Simulation summary

Calculations on AgBiF₄ [R3̄m] with HSE06 yield a calculated band gap of 4.3 eV.
With HSE06, we obtain for BaPbF₄ [R3̄m] a calculated band gap of 6.1 eV.